DFT results

Compound	Symmetry	Functional	Density ρ [g/cc]	Average nearest-neighbor distance [Å]	Unit cell dimension a [Å]	Lattice constant c [Å]	Mean bond length between the Mg site and its 6 nearest neighbours [Å]
rhombohedral Pb2SnMgTe4	R-3m, rhombohedral	r2SCAN meta-GGA	6.900	3.140	4.485	44.25	3.039